Simulation summary

According to binary-encounter-Bethe (BEB) theory on Hartree-Fock orbitals with an ωB97M-V threshold, gaseous CoCl2(OH) (name: dichloro(hydroxo)cobalt) (remark: not checked against measurements) has a total electron-impact ionization cross section Q_ion(12 eV) of 0.0113 Å².

At the binary-encounter-Bethe (BEB) theory on G0W0 levels//ωB97X-D3(BJ) level, gaseous Si2Cl6 (name: hexachlorodisilane (HCDS)) (remark: not checked against measurements) shows a total electron-impact ionization cross section Q_ion(12 eV) of 0.135 Å², a total electron-impact ionization cross section Q_ion(15 eV) of 2.73 Å², a total electron-impact ionization cross section Q_ion(20 eV) of 9.06 Å², a total electron-impact ionization cross section Q_ion(30 eV) of 17.6 Å², a total electron-impact ionization cross section Q_ion(50 eV) of 24.1 Å² and a total electron-impact ionization cross section Q_ion(70 eV) of 25.1 Å².

At the binary-encounter-Bethe (BEB) theory on G0W0 levels//ωB97X-D3(BJ) level, gaseous ZnCl2(AsH3) (name: (arsine)dichlorozinc) (remark: not checked against measurements) shows a total electron-impact ionization cross section Q_ion(12 eV) of 0.433 Å², a total electron-impact ionization cross section Q_ion(15 eV) of 2.39 Å², a total electron-impact ionization cross section Q_ion(20 eV) of 5.93 Å², a total electron-impact ionization cross section Q_ion(30 eV) of 10.7 Å², a total electron-impact ionization cross section Q_ion(50 eV) of 14.3 Å² and a total electron-impact ionization cross section Q_ion(70 eV) of 14.9 Å².

According to binary-encounter-Bethe (BEB) theory on Hartree-Fock orbitals with an ωB97M-V threshold, gaseous CrOCl4 (name: tetrachlorooxochromium) (remark: not checked against measurements; its ionization threshold is unsure; Hartree-Fock's electronic state differs from DFT's, so it's rougher; spin-contaminated) has a total electron-impact ionization cross section Q_ion(12 eV) of 0.0827 Å².

At the binary-encounter-Bethe (BEB) theory on G0W0 levels//ωB97X-D3(BJ) level, gaseous Si(nPr)Cl3 (name: trichloro(propyl)silane) (remark: not checked against measurements) shows a total electron-impact ionization cross section Q_ion(12 eV) of 0.0949 Å², a total electron-impact ionization cross section Q_ion(15 eV) of 2.28 Å², a total electron-impact ionization cross section Q_ion(20 eV) of 7.47 Å², a total electron-impact ionization cross section Q_ion(30 eV) of 14.7 Å², a total electron-impact ionization cross section Q_ion(50 eV) of 20.4 Å² and a total electron-impact ionization cross section Q_ion(70 eV) of 21.4 Å².

According to binary-encounter-Bethe (BEB) theory on G0W0 levels//ωB97X-D3(BJ), gaseous ICl2 (name: iodine dichloride) (remark: not checked against measurements) has a total electron-impact ionization cross section Q_ion(12 eV) of 0.426 Å², a total electron-impact ionization cross section Q_ion(15 eV) of 2.32 Å², a total electron-impact ionization cross section Q_ion(20 eV) of 5.51 Å², a total electron-impact ionization cross section Q_ion(30 eV) of 9.40 Å², a total electron-impact ionization cross section Q_ion(50 eV) of 12.1 Å² and a total electron-impact ionization cross section Q_ion(70 eV) of 12.3 Å².

At the binary-encounter-Bethe (BEB) theory on G0W0 levels//ωB97X-D3(BJ) level, gaseous ZnCl(OtBu) (name: (tert-butoxo)chlorozinc) (remark: not checked against measurements) shows a total electron-impact ionization cross section Q_ion(12 eV) of 0.340 Å², a total electron-impact ionization cross section Q_ion(15 eV) of 2.14 Å², a total electron-impact ionization cross section Q_ion(20 eV) of 6.23 Å², a total electron-impact ionization cross section Q_ion(30 eV) of 12.3 Å², a total electron-impact ionization cross section Q_ion(50 eV) of 17.5 Å² and a total electron-impact ionization cross section Q_ion(70 eV) of 18.9 Å².

At the binary-encounter-Bethe (BEB) theory on G0W0 levels//ωB97X-D3(BJ) level, gaseous GaMe2(OSiH3) (name: dimethyl(siloxo)gallium) (remark: not checked against measurements) shows a total electron-impact ionization cross section Q_ion(12 eV) of 0.369 Å², a total electron-impact ionization cross section Q_ion(15 eV) of 1.87 Å², a total electron-impact ionization cross section Q_ion(20 eV) of 5.46 Å², a total electron-impact ionization cross section Q_ion(30 eV) of 10.4 Å², a total electron-impact ionization cross section Q_ion(50 eV) of 14.4 Å² and a total electron-impact ionization cross section Q_ion(70 eV) of 15.3 Å².

At the binary-encounter-Bethe (BEB) theory on G0W0 levels//ωB97X-D3(BJ) level, gaseous ZrCl3(OSiH3) (name: trichloro(siloxo)zirconium) (remark: not checked against measurements) shows a total electron-impact ionization cross section Q_ion(12 eV) of 0.0274 Å², a total electron-impact ionization cross section Q_ion(15 eV) of 2.43 Å², a total electron-impact ionization cross section Q_ion(20 eV) of 7.38 Å², a total electron-impact ionization cross section Q_ion(30 eV) of 13.8 Å², a total electron-impact ionization cross section Q_ion(50 eV) of 18.8 Å² and a total electron-impact ionization cross section Q_ion(70 eV) of 19.7 Å².

At the binary-encounter-Bethe (BEB) theory on G0W0 levels//ωB97X-D3(BJ) level, gaseous tBuBr (name: tert-butyl bromide) (remark: not checked against measurements) shows a total electron-impact ionization cross section Q_ion(12 eV) of 0.642 Å², a total electron-impact ionization cross section Q_ion(15 eV) of 2.39 Å², a total electron-impact ionization cross section Q_ion(20 eV) of 6.12 Å², a total electron-impact ionization cross section Q_ion(30 eV) of 11.3 Å², a total electron-impact ionization cross section Q_ion(50 eV) of 15.3 Å² and a total electron-impact ionization cross section Q_ion(70 eV) of 16.0 Å².

At the binary-encounter-Bethe (BEB) theory on G0W0 levels//ωB97X-D3(BJ) level, gaseous Ge(OH)(hfac) (name: (hexafluoroacetylacetonato)(hydroxo)germanium) (remark: not checked against measurements) shows a total electron-impact ionization cross section Q_ion(12 eV) of 0.418 Å², a total electron-impact ionization cross section Q_ion(15 eV) of 1.55 Å², a total electron-impact ionization cross section Q_ion(20 eV) of 4.89 Å², a total electron-impact ionization cross section Q_ion(30 eV) of 11.8 Å², a total electron-impact ionization cross section Q_ion(50 eV) of 19.1 Å² and a total electron-impact ionization cross section Q_ion(70 eV) of 21.9 Å².

According to binary-encounter-Bethe (BEB) theory on G0W0 levels//ωB97X-D3(BJ), gaseous CCl2Br2 (name: dibromodichloromethane) (remark: not checked against measurements) has a total electron-impact ionization cross section Q_ion(12 eV) of 0.469 Å², a total electron-impact ionization cross section Q_ion(15 eV) of 2.90 Å², a total electron-impact ionization cross section Q_ion(20 eV) of 6.98 Å², a total electron-impact ionization cross section Q_ion(30 eV) of 12.3 Å², a total electron-impact ionization cross section Q_ion(50 eV) of 16.3 Å² and a total electron-impact ionization cross section Q_ion(70 eV) of 16.8 Å².

According to binary-encounter-Bethe (BEB) theory on G0W0 levels//ωB97X-D3(BJ), gaseous NbH5 (name: niobium pentahydride) (remark: not checked against measurements) has a total electron-impact ionization cross section Q_ion(12 eV) of 0.266 Å², a total electron-impact ionization cross section Q_ion(15 eV) of 1.82 Å², a total electron-impact ionization cross section Q_ion(20 eV) of 4.04 Å², a total electron-impact ionization cross section Q_ion(30 eV) of 6.45 Å², a total electron-impact ionization cross section Q_ion(50 eV) of 7.84 Å² and a total electron-impact ionization cross section Q_ion(70 eV) of 7.94 Å².

According to binary-encounter-Bethe (BEB) theory on G0W0 levels//ωB97X-D3(BJ), gaseous (SiH3)2O (name: disiloxane) (remark: not checked against measurements) has a total electron-impact ionization cross section Q_ion(12 eV) of 0.0472 Å², a total electron-impact ionization cross section Q_ion(15 eV) of 1.04 Å², a total electron-impact ionization cross section Q_ion(20 eV) of 3.49 Å², a total electron-impact ionization cross section Q_ion(30 eV) of 6.95 Å², a total electron-impact ionization cross section Q_ion(50 eV) of 9.47 Å² and a total electron-impact ionization cross section Q_ion(70 eV) of 9.88 Å².

According to binary-encounter-Bethe (BEB) theory on G0W0 levels//ωB97X-D3(BJ), gaseous NbCl4(NEtMe) (name: tetrachloro(ethylmethylamido)niobium) (remark: not checked against measurements) has a total electron-impact ionization cross section Q_ion(12 eV) of 0.804 Å², a total electron-impact ionization cross section Q_ion(15 eV) of 4.40 Å², a total electron-impact ionization cross section Q_ion(20 eV) of 11.4 Å², a total electron-impact ionization cross section Q_ion(30 eV) of 20.9 Å², a total electron-impact ionization cross section Q_ion(50 eV) of 28.2 Å² and a total electron-impact ionization cross section Q_ion(70 eV) of 29.5 Å².

At the binary-encounter-Bethe (BEB) theory on G0W0 levels//ωB97X-D3(BJ) level, gaseous Me2O (name: dimethyl ether) (remark: not checked against measurements) shows a total electron-impact ionization cross section Q_ion(12 eV) of 0.141 Å², a total electron-impact ionization cross section Q_ion(15 eV) of 0.675 Å², a total electron-impact ionization cross section Q_ion(20 eV) of 2.23 Å², a total electron-impact ionization cross section Q_ion(30 eV) of 4.83 Å², a total electron-impact ionization cross section Q_ion(50 eV) of 7.17 Å² and a total electron-impact ionization cross section Q_ion(70 eV) of 7.79 Å².

According to binary-encounter-Bethe (BEB) theory on G0W0 levels//ωB97X-D3(BJ), gaseous PdOF (name: fluorooxopalladium) (remark: not checked against measurements) has a total electron-impact ionization cross section Q_ion(12 eV) of 0.0318 Å², a total electron-impact ionization cross section Q_ion(15 eV) of 0.661 Å², a total electron-impact ionization cross section Q_ion(20 eV) of 2.29 Å², a total electron-impact ionization cross section Q_ion(30 eV) of 4.69 Å², a total electron-impact ionization cross section Q_ion(50 eV) of 6.99 Å² and a total electron-impact ionization cross section Q_ion(70 eV) of 7.81 Å².

According to binary-encounter-Bethe (BEB) theory on G0W0 levels//ωB97X-D3(BJ), gaseous GeCl4(NMe3) (name: tetrachloro(trimethylamine)germanium) (remark: not checked against measurements) has a total electron-impact ionization cross section Q_ion(12 eV) of 0.566 Å², a total electron-impact ionization cross section Q_ion(15 eV) of 3.78 Å², a total electron-impact ionization cross section Q_ion(20 eV) of 10.4 Å², a total electron-impact ionization cross section Q_ion(30 eV) of 19.7 Å², a total electron-impact ionization cross section Q_ion(50 eV) of 27.0 Å² and a total electron-impact ionization cross section Q_ion(70 eV) of 28.2 Å².

According to binary-encounter-Bethe (BEB) theory on G0W0 levels//ωB97X-D3(BJ), gaseous Zr(OH)4 (name: tetrahydroxozirconium) (remark: not checked against measurements) has a total electron-impact ionization cross section Q_ion(12 eV) of 0.198 Å², a total electron-impact ionization cross section Q_ion(15 eV) of 1.68 Å², a total electron-impact ionization cross section Q_ion(20 eV) of 4.31 Å², a total electron-impact ionization cross section Q_ion(30 eV) of 8.03 Å², a total electron-impact ionization cross section Q_ion(50 eV) of 11.6 Å² and a total electron-impact ionization cross section Q_ion(70 eV) of 12.8 Å².

At the binary-encounter-Bethe (BEB) theory on G0W0 levels//ωB97X-D3(BJ) level, gaseous Ge(tBu)Cl3 (name: (tert-butyl)trichlorogermane) (remark: not checked against measurements) shows a total electron-impact ionization cross section Q_ion(12 eV) of 0.242 Å², a total electron-impact ionization cross section Q_ion(15 eV) of 2.88 Å², a total electron-impact ionization cross section Q_ion(20 eV) of 8.78 Å², a total electron-impact ionization cross section Q_ion(30 eV) of 17.0 Å², a total electron-impact ionization cross section Q_ion(50 eV) of 23.5 Å² and a total electron-impact ionization cross section Q_ion(70 eV) of 24.6 Å².

At the binary-encounter-Bethe (BEB) theory on Hartree-Fock orbitals with an ωB97M-V threshold level, gaseous n-C4H10 (name: butane) (remark: not checked against measurements) shows a total electron-impact ionization cross section Q_ion(12 eV) of 0.0611 Å² and a total electron-impact ionization cross section Q_ion(15 eV) of 0.899 Å².

At the binary-encounter-Bethe (BEB) theory on G0W0 levels//ωB97X-D3(BJ) level, gaseous Si(SiH3)Cl3 (name: trichloro(silyl)silane) (remark: not checked against measurements) shows a total electron-impact ionization cross section Q_ion(12 eV) of 0.167 Å², a total electron-impact ionization cross section Q_ion(15 eV) of 2.21 Å², a total electron-impact ionization cross section Q_ion(20 eV) of 6.70 Å², a total electron-impact ionization cross section Q_ion(30 eV) of 12.6 Å², a total electron-impact ionization cross section Q_ion(50 eV) of 16.9 Å² and a total electron-impact ionization cross section Q_ion(70 eV) of 17.4 Å².

At the binary-encounter-Bethe (BEB) theory on G0W0 levels//ωB97X-D3(BJ) level, gaseous InH3 (name: indium trihydride) (remark: not checked against measurements) shows a total electron-impact ionization cross section Q_ion(12 eV) of 0.359 Å², a total electron-impact ionization cross section Q_ion(15 eV) of 1.23 Å², a total electron-impact ionization cross section Q_ion(20 eV) of 2.61 Å², a total electron-impact ionization cross section Q_ion(30 eV) of 4.27 Å², a total electron-impact ionization cross section Q_ion(50 eV) of 5.57 Å² and a total electron-impact ionization cross section Q_ion(70 eV) of 5.78 Å².

At the binary-encounter-Bethe (BEB) theory on G0W0 levels//ωB97X-D3(BJ) level, gaseous SnOBr (name: bromooxotin) (remark: not checked against measurements) shows a total electron-impact ionization cross section Q_ion(12 eV) of 0.592 Å², a total electron-impact ionization cross section Q_ion(15 eV) of 2.22 Å², a total electron-impact ionization cross section Q_ion(20 eV) of 4.67 Å², a total electron-impact ionization cross section Q_ion(30 eV) of 7.60 Å², a total electron-impact ionization cross section Q_ion(50 eV) of 9.61 Å² and a total electron-impact ionization cross section Q_ion(70 eV) of 9.80 Å².